DFT results

| Crystal | Space group | System | Theory | Result |
|---|---|---|---|---|
| SbB5P6 | Amm2, No. 38 | constrained to the AlB5P6 lattice | rev-vdW-DF2 | mean NN distance 1.880 Å; ⟨d⟩ from the Sb site to its 3 NNs 2.303 Å |
| YB6 (yttrium hexaboride) | Pm-3m, No. 221 | - | DFT-LDA | E_form -0.41 eV atom⁻¹ |